DFT results

ωB97M-V//ωB97X-D3(BJ) run on the gas-phase ion-pair formation e⁻ + Mo(O)H2 → Mo(O)H⁺ + H⁻ + e⁻ (remark: not checked against measurements) finished: thermodynamic threshold energy at 0 K = 10.08 eV
CCSD(T)//ωB97X-D3(BJ) run on gas-phase ion-pair process e⁻ + AlH2(SH) → AlH2⁺ + SH⁻ + e⁻ (remark: not checked against measurements) finished: thermodynamic threshold energy at 0 K = 8.97 eV
B2GP-PLYP-D3(BJ)//ωB97X-D3(BJ) run on the gas-phase dissociative electron attachment e⁻ + VMe → V + CH3⁻ (remark: not checked against measurements; a ground state's spin is unsure) finished: thermodynamic threshold energy at 0 K = 2.14 eV
PBE0-D3(BJ)//ωB97X-D3(BJ) run on reaction TiF4(AsH3)(g) + e⁻ → TiF4⁻(g) + AsH3⁺(g) + e⁻ (remark: not checked against measurements) finished: thermodynamic threshold energy at 0 K = 8.26 eV
ωB97M-V//ωB97X-D3(BJ) run on gas-phase dissociative ionization e⁻ + n-C6H14 → nPr⁺ (rearranged) + nPr + 2 e⁻, parent molecule: hexane finished: thermodynamic threshold energy at 0 K = 10.81 eV
B2GP-PLYP-D3(BJ)//ωB97X-D3(BJ) run on gas-phase ion-pair process e⁻ + GeF(OH)3 → GeF(OH)2⁺ + OH⁻ + e⁻ (remark: not checked against measurements) finished: thermodynamic threshold energy at 0 K = 11.09 eV
CCSD(T)//ωB97X-D3(BJ) run on dissociative electron attachment to gas-phase C3F3 producing CF2⁻ and C2F, parent molecule: trifluoropropargyl radical (remark: not checked against measurements) finished: thermodynamic threshold energy at 0 K = 3.81 eV
B2GP-PLYP-D3(BJ)//ωB97X-D3(BJ) run on the gas-phase dissociative ionization e⁻ + GeH3(SiH3) → GeH3⁺ + SiH3 + 2 e⁻ (remark: not checked against measurements) finished: thermodynamic threshold energy at 0 K = 11.01 eV
ωB97M-V//ωB97X-D3(BJ) run on the gas-phase dissociative electron attachment e⁻ + IrCl(PF3)2 → Ir(PF3)2⁻ + Cl (remark: not checked against measurements) finished: thermodynamic threshold energy at 0 K = 1.75 eV
PBE0-D3(BJ)//ωB97X-D3(BJ) run on dissociative electron attachment to gas-phase FSO3H producing SO2F⁻ and OH, parent molecule: fluorosulfonic acid (remark: not checked against measurements) finished: thermodynamic threshold energy at 0 K = 0.11 eV
B2GP-PLYP-D3(BJ)//ωB97X-D3(BJ) run on gas-phase dissociative electron attachment e⁻ + Ir(C5Me5)(cod) → Ir(cod) + C5Me5⁻, cod: 1,5-cyclooctadiene (remark: not checked against measurements) finished: thermodynamic threshold energy at 0 K = 4.15 eV
r2SCAN-D4//ωB97X-D3(BJ) run on reaction HNCO(g) + e⁻ → H⁺(g) + NCO⁻(g) + e⁻, parent molecule: isocyanic acid (remark: not checked against measurements) finished: thermodynamic threshold energy at 0 K = 14.87 eV
PBE0-D3(BJ)//ωB97X-D3(BJ) run on the gas-phase dissociative ionization e⁻ + GaH(NEtMe) → Ga(NEtMe) + H⁺ + 2 e⁻ (remark: not checked against measurements) finished: thermodynamic threshold energy at 0 K = 14.93 eV
CCSD(T)//ωB97X-D3(BJ) run on gas-phase dissociative ionization e⁻ + SiH(NHMe) → Si(NHMe) + H⁺ + 2 e⁻ (remark: not checked against measurements) finished: thermodynamic threshold energy at 0 K = 16.82 eV
ωB97M-V//ωB97X-D3(BJ) run on gas-phase dissociative ionization e⁻ + SeCl(OEt) → Se(OEt) + Cl⁺ + 2 e⁻ (remark: not checked against measurements) finished: thermodynamic threshold energy at 0 K = 15.63 eV
B2GP-PLYP-D3(BJ)//ωB97X-D3(BJ) run on gas-phase ion-pair formation e⁻ + GaMe(NiPr2) → Ga(NiPr2)⁺ + CH3⁻ + e⁻ (remark: not checked against measurements) finished: thermodynamic threshold energy at 0 K = 8.18 eV